Calculated properties

TaSSe, 2D sheet
functional: r2SCAN
remark: doubtful
work function Φ: 5.86 eV

AmOBr, 2D sheet, +1.5% biaxial strain in its plane
functional: r2SCAN
remark: doubtful
work function Φ: 5.75 eV

OsReO6, 2D sheet, +1.6% biaxial strain in its plane
functional: r2SCAN+rVV10
remark: doubtful
work function Φ: 6.15 eV

HfZrTi2Se8, sheet, -0.5% uniaxial strain in its plane, at right angles to a shortest lattice vector
functional: LDA
work function Φ: 5.57 eV

MoReSe4, 2D sheet, -0.5% uniaxial strain along a shortest lattice vector
functional: r2SCAN+SOC
work function Φ: 4.45 eV